First-principles data

compound  symmetry  functional  result
Ba5Ta4O15  P-3m1  r²SCAN  r2SCAN-BTE κ_l ∥ a at 300 K 3.87 W m-1 K-1; lattice thermal cond. κ_latt ∥ b (T = 300 K, r2SCAN, Boltzmann eq.) 3.87 W m-1 K-1; lattice thermal conductivity along [001] at 300 K obtained by solving the BTE with r2SCAN force constants 2.41 W m-1 K-1; phonon mean free path at 50% cumulative lattice thermal conductivity at 300 K (BTE, r2SCAN) 13.5 nm; lattice contribution to the thermal conductivity at 300 K (directional average, single isotope per element, r2SCAN + BTE) 3.39 W m-1 K-1; relative weight of four-phonon processes in the scattering of heat-conducting phonons at 300 K (r2SCAN Boltzmann transport) 7.7 %
double perovskite MoNiSr2O6  I4/m  Boltzmann equation in r2SCAN+U  wave-like tunneling fraction of the lattice thermal conductivity at 300 K from the Boltzmann transport equation with r2SCAN+U 15.99 %; mean fractional linewidth ⟨Γ/ω⟩ at T = 300 K from the r2SCAN+U phonon Boltzmann equation 3.58 %
LiCrMo2O8  P-1  Meep, on r2SCAN+U with the gap of HSE06  wire-grid polarizer extinction ratio at 248 nm 7.8 dB; TM transmittance of the wire-grid polarizer at 248 nm 76 %
rhombohedral Pt3Ba8P  R-3m  Meep, on r2SCAN+rVV10  contrast of the reticle's dense line/space pattern 96.3 %; best focus (BF) difference between two pitches on the photomask 13.7 nm